First-principles data

harmonic transition-state theory on r2SCAN+rVV10//rev-vdW-DF2 run on elementary step HBr* → Br* + H* on the Al-terminated (110) surface of γ-phase TiAl (remark: the same calculation in rev-vdW-DF2 missed its lab check on barriers; the slab's lower magnetic state isn't used) finished: 200 °C forward rate constant, log10(k/s⁻¹) = 12.1, 300 °C forward rate constant, log10(k/s⁻¹) = 12.1, 400 °C forward rate constant, log10(k/s⁻¹) = 12.0, lg(k_rev/s⁻¹) at 300 °C, site-normalised, unit coverages = -2.9, log10 of the reactive sticking coefficient at 300 °C = -0.3
r²SCAN run on pristine Si(100) in the p(2×2) asymmetric-dimer structure, recoil ejection of Si from the surface, kick 50° from the outward normal at a random open azimuth to the Si atom, which has 3 Si-Si bonds to the surface and is outermost, 1.18 nm² cell at 0 K finished: mean length of its Si-Si bonds to the surface (before the kick) = 2.37 Å
B2GP-PLYP-D3(BJ)//ωB97X-D3(BJ) run on the gas-phase dissociative ionization e⁻ + SiMe3Et → SiMe2Et + CH3⁺ + 2 e⁻ (remark: not checked against measurements) finished: reaction threshold energy from thermochemistry at 0 K = 13.62 eV
HSE06-D3//r2SCAN+rVV10 run on pyridine adsorbed on hydroxylated wurtzite ZnO(0001), with 5.6 bridging OH per nm², coverage 0.92 × 10¹⁴ cm⁻², molecular state (remark: not checked against measurements; the slab has an unscreened polarization field; a bond of the surface opens) finished: energy of adsorption, negative when adsorption is favorable = -0.87 eV
r2SCAN-D4//ωB97X-D3(BJ) run on gaseous FeS, name: iron monosulfide (remark: the triplet is spin-contaminated, so the true gap may differ much) finished: electronic energy of the S = 1 state relative to the S = 2 state = 0.89 eV
transition-state theory on r2SCAN+rVV10 run on otherwise H-terminated Ge(110), reaction SiH2Cl2(g) → SiHCl2* + H* (dissociative adsorption) at two bonded surface atoms (bare Ge and bare Ge), 1.36 nm² slab cell (remark: this method missed its lab check on barriers) finished: log10 of the reaction rate per free site in s⁻¹ from the gas at 1 Torr and 300 °C = -2.3, log10 of the reaction rate per free site in s⁻¹ from the gas at 1 Torr and 400 °C = -1.8, log10 of the reaction rate per free site in s⁻¹ from the gas at 1 Torr and 500 °C = -1.4, common logarithm of the rate constant in s⁻¹ for the adsorbed reactant to cross the barrier at 300 °C = 5.5, common logarithm of the rate constant in s⁻¹ for the adsorbed reactant to cross the barrier at 400 °C = 6.4, common logarithm of the rate constant in s⁻¹ for the adsorbed reactant to cross the barrier at 500 °C = 7.1
HSE06 on r2SCAN geometries run on InGaZnO4 (amorphous, low density, 5.24 g/cm³), In atom (neighbours O at 2.10, 2.12, 2.14, 2.20 and 2.23 Å; nearest metal Zn at 3.01 Å; 3.61 Å from the defect) at an O vacancy holding one H (charge 0; as H on metal; the missing O was bonded to 1 In, 1 Ga and 1 Zn; nearest metals Ga at 1.7 Å, Zn at 1.9 Å, Zn at 2.9 Å, In at 3.1 Å and In at 3.6 Å) (remark: a learned potential made the glass; it may ionize in a larger cell) finished: local s spin magnetization inside the PAW sphere = 0.007 electrons, p component of the local spin magnetization in the PAW sphere = 0.001 electrons, d-orbital spin population in the atom's PAW sphere = 0.000 electrons
DD-RSH-CAM run on α-silicon nitride, Cr_Si defect, Wyckoff position 6c, coordinated by 4 N at an average distance of 1.74 Å (remark: this method missed its lab check on levels) finished: zero-phonon line for electron capture in charge state 0 = 4.29 eV, lattice relaxation energy for electron capture by the 0 charge state = 1.03 eV, mean phonon energy E_ph for capture of an electron by the 0 charge state = 111 meV, HR factor S, lower limit (e⁻ capture, charge state 0) = 9.3, classical electron capture barrier for charge state 0 = 2.57 eV, vertical emission energy for radiative electron capture by the 0 state = 3.26 eV
r2SCAN+rVV10 run on a single Au adatom on Cu(111), unreacted with the surface (remark: this method missed its lab check) finished: binding energy relative to the free atom (positive = bound) = 3.46 eV
r2SCAN+rVV10 run on amorphous Al2O3 with 7.2 OH per nm², reaction Mo(CO)6 → Mo(CO)5* + CO at a full inhibitor layer of 1,2,4-triazole (bound by triazole + OH* → C2H2N3* + H2O; 2.7 per nm²), 1.11 nm² cell (remark: one patch of a glass that a learned potential made; the slab has a lower form) finished: q_Bader of the reacting O atom at the transition state = -1.40 e, q_Bader of the reacting Mo atom at the transition state = 1.45 e, q_Bader of the reacting C atom at the transition state = 1.09 e
RPBE + defect scattering theory run on ruthenium monosilicide (space group Pm-3m), Co_Si defect (remark: not checked against measurements; may not be converged with the cell's size; the functionals differ widely) finished: residual resistivity per atomic percent in the dilute limit = 13.6 μΩ cm per at.%
DLPNO-CCSD(T)/CBS//B3LYP-D4 plus ωB97M-V/SMD solvation run on aqueous reaction with reactants Si(CH3)(OSiH3)3 and H2O2 and products Si(OCH3)(OSiH3)3 and H2O, un-ionized molecules at 1 M in pure water, without explicit solvation (remark: checked against only a few measurements) finished: ΔG at 25 °C = -332.7 kJ/mol
optB88-vdW//r2SCAN+rVV10 run on Cu2O(100) with 5.6 bridging OH/nm² (model of native copper oxide), bis(ethylcyclopentadienyl)ruthenium adsorbed on a full inhibitor layer of acetylacetone (enol) (bound by Hacac + OH* → C5H7O2* + H2O; 2.8 per nm²), lateral cell area: 1.43 nm² (remark: not checked against measurements) finished: E_ads of the molecule (negative = bound) = -0.83 eV
r2SCAN+rVV10 run on 12.5% Ce-substituted monoclinic ZrO2, P21/c, with dopant layers occupying successive neighbouring cation planes perpendicular to c of the polar phase, no applied stress or strain, modeled with a Zr28Ce4O64 cell finished: effective coordination number of cerium = 6.8, average bond length of Ce = 2.260 angstrom, effective coordination number of zirconium = 6.7, average bond length of Zr = 2.148 angstrom, effective coordination number of oxygen = 3.4, average bond length of O = 2.159 angstrom
DD-r2SCAN run on monoclinic HfO2 (space group P21/c), Tc on Hf's site, net spin 0 μB at charge -3 and 1 μB at charge -4, in a metastable form at charge -3 (remark: one charge is never the lowest (negative U); a lower electronic state was found) finished: (3-/4-) transition level above the valence band = 4.30 eV, (3-/4-) transition level below the conduction band = 2.28 eV
a collision-limit estimate on ωB97M(2)//PBE0-D3(BJ) run on gas-phase reaction [AlMe2Et]2 → 2 AlMe2Et (remark: not checked against measurements; at the collision or kT/h limit) finished: log10(k∞,max/s⁻¹) at 200 °C = 13.0